Simulation summary

formula	system	theory	restoring force on GeCl at 15.8 fs [eV/Å]	restoring force on GeCl at 32.64 fs [eV/Å]	restoring force on GeCl at 51.77 fs [eV/Å]	restoring force on GeCl at 78.95 fs [eV/Å]	restoring force on GeCl at 105.03 fs [eV/Å]	restoring force on GeCl at 131.23 fs [eV/Å]
initially bare Ge(100), with buckled dimers (p(2×2)), then modified (added Cl: 6.3 per nm²)	recoil ejection of GeCl from the surface, kick along the outward normal to the group GeCl as a whole, which has 3 Ge-Ge bonds to the surface and whose Ge lies 2.03 Å below the highest atom, 1.28 nm² cell at 0 K, one trajectory after a recoil of 6.591 eV	r2SCAN molecular dynamics	2.77	3.53	1.84	0.82	0.85	0.85